Computed values

Within DD-PBE0 on HSE06 geometries, Ti in an interstitial position in wurtzite GaN in P6₃mc (charge +3, spin 1/2, about Cs symmetry, nucleus: Ga with 4 N at 1.94 to 2.00 Å, 3.64 Å from the atom with the most spin, mean of 2 alike) (remark: the isotropic part lacks core polarization) is found to have a ⁶⁹Ga isotropic hyperfine coupling of 11.7 MHz and an axial hyperfine coupling constant b of ⁶⁹Ga (with A∥ = a + 2b) of 0.94 MHz.